Calculated properties

compound; case; theory; remark; result
amorphous SiO2 with 4.1 F per nm²; "etch step (*O)SiF3 + *Si-F → *O-*Si + SiF4(g), where the two that stay were already bonded before the step (SiF4 leaving, with a neighbour's F; once the site has reacted with 1 HF), at the Si that starts bonded to F at 1.56, F at 1.57, F at 1.57 and O at 1.61 Å, whose 1.61 Å bond breaks, 1.45 nm² cell"; RPBE//r2SCAN+rVV10; "r2SCAN+rVV10 missed its lab check on barriers; one patch of a glass that a learned potential made; one site of one small amorphous model; the saddle covers only part of the step; the saddle may be that of another motion; the surface is metastable, as it has a lower form"; "activation barrier 2.66 eV; overall barrier (largest rise from any state to a later one, desorption included) 2.66 eV"
otherwise clean AlN(10-10) surface; "reaction Ga(C2H5)3(g) + NH2* → NH(Ga(C2H5)2)* + C2H6(g) (exchange with a surface group; the two bonds swap partners) at a surface Al atom, adjacent N-H group, surface supercell of 1.23 nm²"; RPBE//r2SCAN+rVV10; "not checked against measurements; crowded by its periodic images"; "activation barrier (from the adsorbed state) 1.70 eV; transition-state energy (relative to the separated reactants) 1.14 eV; reverse barrier (from the adsorbed products) 1.37 eV"